First-principles data

Calculations on MoO2Cl2/anatase-TiO2(001), clean surface (0.78 intact molecules per nm²) with HSE06-D3//r2SCAN+rVV10 (remark: not checked against measurements; partly dissociated, with a bond stretched by over 18%; the real surface's reconstruction is left out; the surface is metastable, as it has a lower form; a bond of the surface opens) yield a binding energy to the surface (negative if bound) of -3.79 eV.

With r2SCAN+rVV10//rev-vdW-DF2, we obtain for the reaction AlH(EtCp)* → AlH* + (EtCp)* on Al-terminated NiAl(100) (remark: the same calculation in rev-vdW-DF2 missed its lab check; an adsorbate's ring lies on the surface, and has nearly left its metal; the barrier may be far too high, as the path may not begin at the reactant's lowest pose; no saddle, as the path falls straight to the products) an E_max(proposed path) − E(adsorbed reactant) of 0.60 eV.

With r2SCAN+rVV10, we obtain for the band of the C-C stretch of CH bonded to two C (mixed with the bend of CH bonded to two C and Co; the 4th highest in wavenumber of 4 such; one mode per cell) at the reacting site after the step aniline → NHPh* + H* (aniline dissociates at a bond to H) on clean (0001) surface of cobalt (supercell cross-section 0.8 nm²) (remark: not checked against measurements; the product may have lower forms) an infrared band strength per cell for out-of-plane polarisation of 1.3 km/mol.

With r2SCAN+rVV10, we obtain for the removal of one surface atom as InCl3(g) on initially bare In0.5Ga0.5As(110), after adsorbing 2.7 Cl per nm² (1.46 nm² cell) (remark: not checked against measurements; a rebuilt layer, which a real surface needn't reach; an upper bound; the alloy is an ordered stand-in) a removal energy at the easiest site found, with any ligands taken from the surface of 3.26 eV.

With rev-vdW-DF2//r2SCAN+rVV10, we obtain for Si2Cl6/a-HfO2 (6.7 F nm⁻²) (0.84 intact molecules per nm²) (remark: not checked against measurements; one small patch, and a learned potential made the glass; the surface is metastable, as it has a lower form; at best metastable, as a reacted form is lower in r2SCAN+rVV10) a binding energy to the surface (negative if bound) of -0.79 eV.

With r2SCAN+rVV10, we obtain for orthorhombic Pca2₁ Hf0.5Zr0.5O2 ((011) film, +3% biaxial strain, one Hf16Zr16O64 SQS, lowest-barrier unconstrained switching path found, 32 f.u.) (remark: not checked against measurements; the path passes a structure below both polar states) an activation barrier for ferroelectric switching of 20.5 meV per formula unit.

Calculations on a Ru_Zr center in m-ZrO2 (charge -3, spin 1/2, about C1 symmetry, nucleus: Zr with 7 O at 2.01 to 2.30 Å and 1 Ru at 2.79 Å, 2.79 Å from the atom with the most spin) with PBEsol on HSE06 geometries (remark: hardly checked against measurements for such a metal; this charge is never the stable one; the isotropic part lacks core polarization) yield a b(⁹¹Zr) (axial hf coupling, A∥ = a + 2b) of 0.66 MHz.

Calculations on Sn-doped GaP (F-43m, 3.9×10²⁰ cm⁻³, 1.56% of Ga sites substituted) (periodically repeated neutral dopants, lattice constants fixed at the undoped r2SCAN values, no SOC) with LAK on r2SCAN geometries (remark: not checked against measurements) yield a band velocity at the Fermi surface normalized to the undoped band's (corrected for the dopant array's band folding) of 0.95, a retained spectral weight (unfolded band, Fermi surface) of 87 %, a fraction of the band's weight on tin at the Fermi surface of 7.4 % and a Fermi-surface band character from the original atom on the dopant site, before substitution of 1.0 %.

Calculations on an ordered monolayer of the thiol C12H23F3S (R-SH → RS* + H*, R = 12,12,12-trifluorododecyl, H* on a surface anion) on bare w-ZnO(10-10) (packing density 2.39 molecules/nm², 2 per supercell) with BEEF-vdW on rev-vdW-DF2 geometries (remark: this kind of calculation missed its lab check; such changes were mostly too negative) yield a ΔΦ (vacuum level shift, no band bending) of -0.66 eV.

With DFT-HSE06, we obtain for Bi on Ge's site next to a vacancy of Ge in diamond-cubic Ge in Fd-3m (at the measured lattice, charge 0, spin 1/2, about Cs symmetry, nucleus: Ge with 4 Ge at 2.45 to 2.48 Å, 2.48 Å from the atom with the most spin, mean of 2 alike) (remark: probably depends on the cell's size; sensitive to the k-mesh; rough, as it's sensitive to the k-mesh; the isotropic part lacks core polarization) an isotropic ⁷³Ge hyperfine constant of -6.27 MHz and an anisotropic ⁷³Ge hyperfine coupling constant b (A∥ = a + 2b) of -2.74 MHz.

With r2SCAN-D4/SMD//B3LYP-D4, we obtain for SiH2(OH)-GeH3 + NH4⁺/F⁻ (aqueous Si–Ge cleavage, SiGe cluster model) (associative route in 1 M pre-associated etchant with 3 extra explicit solvent waters) (remark: this method missed its lab check; the change with temperature is unreliable; ωB97M-V's barriers for Ge and SiGe are far above those from measured etch rates) a log10 of the per-bond transition state theory rate in s⁻¹ at 80 °C with 1 M preformed etchant complex of 5.6.

With r2SCAN+rVV10, we obtain for WSSe bilayer (SeWS/SWSe from the bottom) at the half-way registry between AbA BcB and AbA CaC (ε_biaxial = +2%, registry given bottom first, anions in caps) (remark: not checked against measurements) a total energy relative to the AbA BcB configuration of 16.33 meV per unit cell and an interlayer separation measured between the facing planes of atoms of 3.183 angstrom.

Calculations on an O atom (bonded to 1 In, 1 Ga and 2 Zn at 1.86 to 2.26 Å) in amorphous In-Ga-Zn oxide (In:Ga:Zn = 2:1:3) (defect-free, quenched sample 3) with LAK on r2SCAN geometries (remark: such values missed their lab check; a learned potential made the glass) yield an electric quadrupole coupling constant C_Q of the O-17 nucleus of -1.90 MHz.

With DFT-r2SCAN, we obtain for an N vacancy decorated with 2 F atoms in the interfacial region of Si3N4 on the polar faces of GaN (GaN(000-1)/a-Si3N4, N face, interface 2, distance 1.4 Å into a-Si3N4) (remark: one site in one model; one charge is only metastable; the same calculation in HSE06 missed its lab check) a Fermi level position above the GaN VBM where the stable charge state changes between +1 and 0 of 2.48 eV.

Calculations on the gas-phase reaction Hf(MeCp)2(CH3)2 + Si(OH)(CH3)(OSiH3)2 → Hf(OSi(CH3)(OSiH3)2)(MeCp)(CH3)2 + MeCpH (second reactant: a molecular model of a silanol beside a methyl; surface modeled: a low-k organosilicate; MeCpH: 1-methylcyclopentadiene) with ωB97M-V//ωB97X-D3(BJ) yield an Eckart tunneling correction factor for the highest transition state at 100 °C of 3.1, an Eckart tunneling correction factor for the highest transition state at 200 °C of 2, an Eckart tunneling correction factor for the highest transition state at 300 °C of 1.6 and an Eckart tunneling correction factor for the highest transition state at 400 °C of 1.4.

With PBEsol on HSE06 geometries, we obtain for a Mn_Hf center in HfSiO4 in I4_1/amd (charge -1, spin 2, about C2v symmetry, nucleus: Si with 4 O at 1.63 to 1.64 Å, 3.62 Å from the atom with the most spin, mean of 2 alike) (remark: the isotropic part lacks core polarization) a Si-29 contact hyperfine constant of -3.12 MHz and an A_dip(²⁹Si) (A∥ = A_iso + 2A_dip) of -0.46 MHz.

Calculations on an O atom (bonded to 3 In and 1 Zn at 2.03 to 2.41 Å) in amorphous indium gallium zinc oxide with an atomic ratio of In:Ga:Zn = 2:1:2 (defect-free, melt-quenched sample 6) with LAK on r2SCAN geometries (remark: such values missed their lab check; a learned potential made the glass) yield an electric quadrupole coupling constant C_Q of the O-17 nucleus of 2.03 MHz.

Calculations on Ge on Ga's site next to a vacancy of Ga in wurtzite GaN in P63mc (net spin 3 μB at charge +1 and 2 μB at charge 0) with DFT-r2SCAN (remark: the spin is unsure; this method missed its lab check) yield an ε(0/+) − Ev of 0.44 eV and an Ec − ε(0/+) of 1.92 eV.

Calculations on [Sn(C2H8N2)(OH)]⁺ dissolved in water (distorted trigonal pyramidal, singlet, ligand bound by 2 amine N; ligand, in any protonation state: ethylenediamine) with B3LYP-D4/C-PCM with no outer waters yield an O-H bond distance (most positive H) of 0.970 angstrom, a zero-point energy of 333.7 kJ mol⁻¹ and a CN_Sn of 3.

With RPBE on r2SCAN geometries, we obtain for vacancy-assisted Mo migration in IrSi in Pnma (Ir sublattice, paired with V_Ir, lattice parameters b < a < c, rich limits at the elemental references or the onset of spontaneous vacancy formation, other compounds not considered) (remark: the same calculation in r2SCAN missed its lab check; an upper bound; diffusion in real samples may be far faster) an activation energy of diffusion with equilibrium vacancies, Ir-rich of 4.11 eV and an activation energy of diffusion with equilibrium vacancies, Si-rich of 2.78 eV.

With DFT-HSE06, we obtain for a Sr_Ga center in ordered Ga0.875Al0.125As in F-43m (ordered alloy, 24g site, 4 As nearest neighbours at a mean 2.46 Å, elemental reservoirs) (remark: not checked against measurements) a formation energy with the Fermi level at midgap of 1.29 eV, a q minimizing the formation energy E_f(q) at EF = Eg/2 above the VBM of -1 e, a charge-state 0 formation energy (EF at the VB maximum) of 1.64 eV and a charge-state -1 formation energy (EF at the VB maximum) of 2.04 eV.

With r2SCAN+rVV10, we obtain for the ligand transfer F* + SiHCl(CH3)2 → H* + SiFCl(CH3)2, which hands H to a top Al atom (originally bonded to 4 F and 2 O) on glassy AlOF (1.39 nm^2 surface supercell) (remark: not checked against measurements; one site of one small amorphous model; the starting site has a lower form) an E_ads before reaction (negative = bound) of -0.88 eV, an E_rxn, isolated reactants to isolated products of 0.55 eV and a reaction energy with products still adsorbed, relative to the separated reactants of 0.63 eV.

With r2SCAN ΔSCF, we obtain for the (Mg_In–Sn_In) defect complex in InP (charge 0, atom: Sn with 4 P at 2.50 to 2.53 Å, part of the defect) (remark: such values missed their lab check, which had only other elements; one k-point can split like atoms by about 0.3 eV) a Sn 3d binding energy minus that of tin substituting for indium in charge state +1 of -0.27 eV, an initial-state contribution to the Sn 3d core-level shift relative to substitutional Sn on the In site in charge state +1 of -0.28 eV and a final-state screening term in ΔEB(Sn 3d) relative to Sn_In(q = +1) of 0.01 eV.

Calculations on an O vacancy near the interface of amorphous Al2O3 on ZnO(11-20) (0.6 Å into the ZnO from interface 2, at a site bonded to 1 Al + 3 Zn) with DFT-HSE06 (remark: one site in one model; shallow levels aren't counted) yield a stable defect charge at EF − EV = 0, with EV that of ZnO of 2 e and an equilibrium charge state with EF at the conduction band edge of ZnO of 0.00 e.

Calculations on a shorted capacitor of tetragonal (P4mm) PbZr0.5Ti0.5O3 (001) between Co-ended CoAl(001) electrodes (16 cation planes thick, ending in (Zr,Ti)O2 below and PbO above, ordered alloy, CsCl-type CoAl strained to fit the film, abrupt single-domain model, polarized toward the top interface, at the interface that the polarization points away from) with r2SCAN+rVV10 (remark: not checked against measurements) yield an O(film)–Co(electrode) contacts per unit interface area of 12.6 per nm², a shortest distance from a film oxygen atom to an electrode cobalt atom of 1.85 angstrom, an average O(film)–Co(electrode) bond length of 1.85 angstrom, a Zr(film)–Co(electrode) contacts per unit interface area of 12.6 per nm², a shortest distance from a film zirconium atom to an electrode cobalt atom of 2.88 angstrom and an average Zr(film)–Co(electrode) bond length of 2.95 angstrom.

Calculations on the reaction CH3OH* → CH3O* + H* on Ru(0001) precovered with 5.9 O per nm² (1.02 nm² cell) with rev-vdW-DF2 yield a dTS(O-H), breaking bond of 1.47 angstrom, a magnitude of the imaginary vibrational wavenumber at the saddle point, slab kept rigid of 1133 1/cm, a net Bader charge of the adsorbate at the transition state of -0.28 e and a ΔZPE‡ (forward) of -0.24 eV.

With HSE06 on r2SCAN geometries, we obtain for a Ga atom (bonded to 4 O; 3.71 Å from the defect) at interstitial H (charge -1; as H on metal; nearest metals In at 1.8 Å, In at 2.0 Å, Ga at 2.7 Å, In at 3.5 Å and In at 3.6 Å) in amorphous In-Ga mixed oxide with a molar In-to-Ga ratio of 2:1 (remark: such values missed their lab check; a learned potential made the glass; usually not the lowest form at this charge; includes a lasting rearrangement of the glass) a ⁷¹Ga QCC (C_Q) of 17.1 MHz.

Calculations on an O atom (bonded to 2 Ga and 1 Zn at 1.82 to 2.00 Å) in amorphous Ga-Zn oxide (Ga:Zn = 2:1) (defect-free, quenched sample 3) with LAK on r2SCAN geometries (remark: such values missed their lab check; a learned potential made the glass) yield an electric quadrupole coupling constant C_Q of the O-17 nucleus of 5.61 MHz.

With RPBE on r2SCAN geometries, we obtain for an Be atom occupying an W site in amorphous W39Si23N38 (average over sites) (remark: not checked against measurements; a learned potential made the glass; sites were chosen for an easy hop of the host's atom) a vacancy-mediated migration barrier into an adjacent W vacancy of 0.45 eV.

With DFT-r2SCAN, we obtain for an unsupported nanowire of diameter 0.83 nm with its axis along [100], made of AuAl2 in Fm-3m (18 atoms per unit cell, composition Al12Au6, T = 300 K, transport along the wire axis, projected onto atomic spheres) a relative contribution of under-coordinated atoms to the ballistic conductance of 81.0 %.

Calculations on the ligand transfer F* + HfCl4 → Cl* + HfFCl3, which hands Cl to a top Li atom (originally bonded to 5 F) on LiF(100) facet (1.18 nm^2 surface supercell) with HSE06-D3(BJ)//r2SCAN+rVV10 (remark: r2SCAN+rVV10 missed its lab check on barriers; no saddle was found) yield an activation energy from the adsorbed state of 1.28 eV.

Calculations on HfCp(NMe2)3 adsorbed on bare hexagonal La2O3(0001) (coverage 0.83 per nm², intact) with RPBE-D3//r2SCAN+rVV10 (remark: not checked against measurements) yield a binding energy to the surface (negative if bound) of -1.59 eV.